DFT results

1. α-cristobalite SiO$_{2}$(101) slab with single (Q3) silanols at a coverage of 4.9 nm⁻², O atom (in C7H17HfN2O2; bonded to C and Hf; one of 2 alike) of the adsorbed product of the step O-Hf(NEtMe)3* + HCOOH → O-Hf(NEtMe)2(O2CH)* + HNEtMe (earlier: Hf(NEtMe)4 binds at O-H and loses NEtMe as HNEtMe), surface coverage 0.61 nm⁻²: r2SCAN ΔSCF on r2SCAN+rVV10 geometries (remark: not checked against measurements; the product may have lower forms; less sure, as electrons probably drifted into a level that the hole pulls down) core-level O 1s binding-energy shift (relative to O bonded to C in gaseous HCOOH) -0.41 eV, final-state (screening) part of the O 1s shift (relative to O bonded to C in gaseous HCOOH) -1.57 eV